Q: What does DFT (r2SCAN) give for Zr₆SbN [No. 148]?
A: The magnitude of C_Q(Sb) is 87.0 MHz, the highest pure quadrupole resonance frequency of antimony is 26.1 MHz, the zz component of the N electric-field-gradient tensor in its principal axis system is 0.80 ×10²¹ V/m², the (V_xx − V_yy)/V_zz at the N site is 0.00, the magnitude of C_Q(N) is 0.396 MHz and the highest pure quadrupole resonance frequency of nitrogen is 0.297 MHz.

Q: What does r²SCAN+rVV10 give for Na₃Sc₂SbTe₆ [No. 12]?
A: The magnitude of C_Q(Sb) is 40.0 MHz and the highest pure quadrupole resonance frequency of antimony is 12.0 MHz.

Q: What does DFT (r2SCAN) give for Sc3RuCu2 [P4/mmm]?
A: The magnitude of C_Q(Cu) is 4.64 MHz and the highest pure quadrupole resonance frequency of copper is 2.32 MHz.

Task: estimate the r²SCAN+U result for SrCaV(PO4)2 [P-1].
Answer: magnitude of C_Q(Ca) 2.38 MHz, highest pure quadrupole resonance frequency of calcium 0.506 MHz, zz component of the V electric-field-gradient tensor in its principal axis system 4.00 ×10²¹ V/m², (V_xx − V_yy)/V_zz at the V site 0.43, magnitude of C_Q(V) 5.02 MHz and highest pure quadrupole resonance frequency of vanadium 1.06 MHz